First-principles data

r2SCAN predicts that MnAm₆Ge₂S₁₄ (P3) has an abs(m_spin) on Mn (SOC) of 3.72 μB, an abs(m_spin) on Am (SOC) of 5.77 μB and a net spin magnetisation including spin-orbit coupling of 40.05 μB per formula unit.

r²SCAN+U gives Ni₂GaSbO₆ (R3) an abs(m_spin) on Ni (SOC) of 1.68 μB.

r2SCAN predicts that InPuOS₂ (P4/nmm) has an abs(m_spin) on Pu (SOC) of 3.92 μB and a net spin magnetisation including spin-orbit coupling of 4.43 μB per formula unit.

r²SCAN+rVV10 gives MnCr2GeTe6 (R3) an abs(m_spin) on Mn (SOC) of 3.95 μB, an abs(m_spin) on Cr (SOC) of 3.24 μB, an abs(m_spin) on Te (SOC) of 0.18 μB and a net spin magnetisation including spin-orbit coupling of 9.51 μB per formula unit.

r²SCAN+U predicts that Ce₆AmO₁₂ (R-3) has an abs(m_spin) on Ce (SOC) of 0.55 μB, an abs(m_spin) on Am (SOC) of 4.88 μB and a net spin magnetisation including spin-orbit coupling of 8.75 μB per formula unit.

r2SCAN gives CsLiPu2F8 (P2/m) an abs(m_spin) on Pu (SOC) of 4.25 μB and a net spin magnetisation including spin-orbit coupling of 9.71 μB per formula unit.

r2SCAN predicts that CoPd₄Pt₄ (I4/mmm) has an abs(m_spin) on Co (SOC) of 2.30 μB, an abs(m_spin) on Pd (SOC) of 0.24 μB, an abs(m_spin) on Pt (SOC) of 0.29 μB and a net spin magnetisation including spin-orbit coupling of 4.23 μB per formula unit.

r²SCAN+rVV10 gives NiAu₂(NH₃)₂(CN)₄ (C2/c) an abs(m_spin) on Ni (SOC) of 1.64 μB.

r2SCAN gives CoPtBe₂ (Fm-3m) an abs(m_spin) on Co (SOC) of 0.99 μB.

r²SCAN+rVV10 predicts that RbCu₂ThCl₈ (P-1) has an abs(m_spin) on Cu (SOC) of 0.33 μB.

r²SCAN+rVV10 predicts that Bi₄MnSe₇ (C2/m) has an abs(m_spin) on Mn (SOC) of 4.32 μB.

r2SCAN predicts that RbRhIO₆ (P312) has an abs(m_spin) on Rh (SOC) of 0.49 μB and a net spin magnetisation including spin-orbit coupling of 1.00 μB per formula unit.

r²SCAN+U predicts that stibivanite (VSb2O5) (C2/c) has an abs(m_spin) on V (SOC) of 0.69 μB.

r2SCAN predicts that CePdSb2 (P4/nmm) has an abs(m_spin) on Ce (SOC) of 0.92 μB.

r2SCAN gives Mg3IrO6 (R-3) an abs(m_spin) on Ir (SOC) of 1.10 μB.

r2SCAN predicts that V₂WAl (P4/mmm) has an abs(m_spin) on V (SOC) of 1.07 μB.